First-principles data

crystal, system, method, remark, result
a-SiO2, "one CO2 molecule, energetically preferred site in one glass model, centered 2.98 Å from the nearest atom of the unperturbed network, closest approach O–O at 2.85 Å, guest at rest", r²SCAN+rVV10, a learned potential made the glass, "highest harmonic frequency from the guest-only partial Hessian 2410 cm^-1; ω_harm of the guest (2nd highest mode, fixed host) 1350 cm^-1; harmonic wavenumber ν̃ of the 3rd highest guest mode in a rigid glass matrix 640 cm^-1; guest harm. vib. freq. (4th highest, glass fixed) 630 cm^-1; guest harm. vib. freq. (5th highest, glass fixed) 140 cm^-1; guest harm. vib. freq. (6th highest, glass fixed) 130 cm^-1"
amorphous SiBCN with 8% H (modelled as Si28B24N54C8H10), "one N2 molecule, at one cell's lowest site, centred 2.71 Å from the nearest atom of the undisturbed glass, closest contact N to H 2.45 Å, at rest", r²SCAN+rVV10, "the glass is a bond-switching model; for the intact gas, which may also react with the glass", "highest harmonic frequency from the guest-only partial Hessian 2460 cm^-1; ω_harm of the guest (2nd highest mode, fixed host) 190 cm^-1; harmonic wavenumber ν̃ of the 3rd highest guest mode in a rigid glass matrix 170 cm^-1; guest harm. vib. freq. (4th highest, glass fixed) 120 cm^-1; guest harm. vib. freq. (5th highest, glass fixed) 90 cm^-1; guest harm. vib. freq. (6th highest, glass fixed) 60 cm^-1"
OSG network (SiCOH) of composition Si22C22O33H66 with as many CH3 groups as silicon atoms, "one NH3 molecule, at the transition state in the bottleneck of one cell, centered 1.5 Å from the nearest atom of the unperturbed glass, shortest contact H···H 2.00 Å", r²SCAN+rVV10, "the glass is a bond-switching model; one of the path's saddles is unconfirmed, so the barrier may be too low", "guest harm. vib. freq. (7th highest, glass fixed) 300 cm^-1; guest harm. vib. freq. (8th highest, glass fixed) 270 cm^-1; guest harm. vib. freq. (9th highest, glass fixed) 230 cm^-1; guest harm. vib. freq. (10th highest, glass fixed) 150 cm^-1; guest harm. vib. freq. (11th highest, glass fixed) 140 cm^-1"
"BPSG (Si28B6P4O75 model, Si:B:P = 14:3:2)", "one Ne atom, most stable site in a single supercell, center 3.09 Å from the nearest unperturbed host atom, shortest guest–host distance d(Ne–O) = 3.09 Å, static", r²SCAN+rVV10, the glass is a bond-switching model, "highest harmonic frequency from the guest-only partial Hessian 70 cm^-1; ω_harm of the guest (2nd highest mode, fixed host) 40 cm^-1"